Simulation summary

| compound | space group | case | measured | theory | remark | result |
|---|---|---|---|---|---|---|
| Ba3Lu2YInO9 | R3 | temperature: 300 | - | HSE06 hybrid DFT | - | lattice thermal conductivity along the c axis at 300 K (BTE, HSE06) 1.90 W/m·K |
| NiAs-type AlAs | P63/mmc | - | AlAs (F-43m): formation enthalpy = -116.3 kJ/mol (298.15 K) | r2SCAN meta-GGA | - | ΔE$_f$ -0.3 eV per atom |
| Mg2IrAuSb2 | P-4m2 | - | - | r²SCAN+rVV10 | - | photon-energy span of the hyperbolic band 0.00 eV; CIELAB chroma 17; lightness in CIE L*a*b* colour space 62; CIE a* 16; CIELAB yellow-blue coordinate b* -3; lowest principal plasma energy 3.77 eV |
| CuAuInAlTe$_4$ | I-4, no. 82 | temperature: 600, bands: hse06, carriers: electrons, doping: 19 | - | r²SCAN's bands fitted to HSE06's (with spin-orbit coupling) | - | E$_{CBM}$ − E$_{VBM}$ of the bands used (HSE06+SOC) 0.59 eV |
| cesium bismuth vanadium oxide (Cs$_3$Bi$_2$V$_3$O$_{12}$) | Cc, no. 9 | - | - | r2SCAN meta-GGA | - | bulk modulus B 36 GPa |
| hafnium nickel germanide (Hf$_3$NiGe$_3$) | C2/m, no. 12 | - | - | r2SCAN meta-GGA | - | ΔE$_f$ -0.7 eV per atom |
| Sc2Te | Pnma | - | - | r2SCAN meta-GGA | - | intermediate principal plasma energy normalized to the largest 0.53; solar absorptance of a flat surface 54 %; luminous transmittance in daylight (10 nm film) 40 %; plasmonic figure of merit −ε′/ε″ at 800 nm 0.00; R(800 nm) 47 %; reflectivity difference ΔR between polarisations at λ = 800 nm 4 points |
| zinc manganese tungsten nitride (ZnMn$_2$WN$_4$) | I-4, no. 82 | temperature: 300, mass of: W, mass: 140.0 | - | Boltzmann equation in the hybrid HSE06, with W's mass set to 140 | without scattering by spins | lattice thermal conductivity along the b axis at 300 K from the Boltzmann transport equation in HSE06 with the atomic mass of one element changed 33.49 W/m·K; c-axis lattice thermal conductivity κ$_l$ at T = 300 K from Boltzmann transport with the HSE06 hybrid functional and a modified mass for one element 31.79 W/m·K |